Computed values

| crystal | symmetry | system | functional | remark | E_form [eV] |
|---|---|---|---|---|---|
| S8 Ta1 V2 W1 | P-6m2, No. 187 | neutral S vacancy (site 4 of 4), 36-atom cell, from the pure elements | PET-OMat-S (machine-learned potential) | doubtful: it includes the strain energy of another functional's geometry | 3.3 |
| Mn6N | C2/m | neutral Mn-on-N antisite, 28-atom cell, Mn-rich | LDA | doubtful: it includes the strain energy of another functional's geometry | 2.0 |